DFT results

alpha-aluminum hydride, biaxial ε∥ = -0.75%, (10-10) plane; DFT (PBEsol); energy relative to the unstrained cell: 0.470 meV/atom; mean in-plane stress, positive in tension: -0.933 GPa
ZrSiC2 (space group P6_3mc, #186), biaxial ε∥ = -2%, (10-10) plane; DFT (PBEsol); energy relative to the unstrained cell: 10.01 meV/atom; mean in-plane stress, positive in tension: -6.069 GPa
4H-ZnS (space group P63mc), +0.8% biaxial strain in the (0001) plane; Stillinger-Weber (force field); energy relative to the unstrained cell: 0.730 meV/atom; mean in-plane stress, positive in tension: 0.736 GPa
wurtzite indium phosphide, biaxial ε∥ = +2%, (0001) plane; GFN1-xTB (tight binding); energy relative to the unstrained cell: 8.183 meV/atom; mean in-plane stress, positive in tension: 2.424 GPa